Formula	Theory	Remark	Result
one Cu atom on free-standing pristine monolayer 1H-MoS2, at 4% biaxial tension	RPBE on r2SCAN+rVV10 geometries	not checked against measurements	through-plane migration barrier across the sheet from the landing site 2.91 eV
one V atom on a free-standing octahedral (1T) HfS2 monolayer missing one S atom from its upper face	rev-vdW-DF2 on r2SCAN+rVV10 geometries	not checked against measurements; assumes that the spin changes freely	energy barrier for penetration through the sheet from above, measured from the landing site 1.88 eV; E_a for penetration of the sheet from below, from the landing site 2.64 eV
one Re atom on a free-standing octahedral (1T) HfS2 monolayer missing one S atom from the upper face and a nearest S atom from the lower face	r2SCAN+rVV10	not checked against measurements; leaving the opening costs more	through-plane migration barrier across the sheet from the landing site 1.38 eV
one Fe atom on free-standing graphene with a four-atom hole (one C and its three neighbours) whose 6 rim atoms each carry one H	HSE06+rVV10 on r2SCAN+rVV10 geometries	not checked against measurements	through-plane migration barrier across the sheet from the landing site 1.56 eV